First-principles data

| compound | symmetry | system | theory | result |
|---|---|---|---|---|
| LuYSc2O6 | Imm2 | - | r2SCAN meta-GGA | min. optical phonon freq. at Γ (imag. as negative) -102.5 cm^-1; average high-frequency dielectric constant 4.346; directionally averaged long-wavelength refractive index 2.085 |
| CuInTe2 | P3m1 | - | DFT (PBE) | min. optical phonon freq. at Γ (imag. as negative) 28.02 cm^-1 |
| Ti2MoIrSi4 | No. 6 | - | PET-MAD-S 1.6 (machine-learned potential) | min. optical phonon freq. at Γ (imag. as negative) 111.4 cm^-1 |
| Hg2HfSe4 | I-4 | - | DFT-LDA | min. optical phonon freq. at Γ (imag. as negative) 29.00 cm^-1 |
| Al5InSb6 | No. 157 | +2% (0001) biaxial strain | DFT-LDA | min. optical phonon freq. at Γ (imag. as negative) 41.24 cm^-1 |
| antifluorite K2Se | - | using the K2S cell parameters | WC | min. optical phonon freq. at Γ (imag. as negative) 138.8 cm^-1 |
| cubic spinel ZnIn2O4 | - | - | r²SCAN+D4 | min. optical phonon freq. at Γ (imag. as negative) 79.30 cm^-1 |
| cristobalite-type GeO2 | No. 92 | +2.4% (001) biaxial strain, out-of-plane dimension fixed | DFT (PBEsol) | min. optical phonon freq. at Γ (imag. as negative) 64.93 cm^-1 |